* tin telluride (SnTe) in #194: rev-vdW-DF2 crystallographic density D_x 6.239 g/cm^3, average nearest-neighbour interatomic distance 3.207 Å, lattice parameter a 4.382 Å, c lattice constant 7.886 Å, min. NN distance for Sn 3.207 Å; vs experiment: SnTe (Fm-3m): density 6.5 g/cm³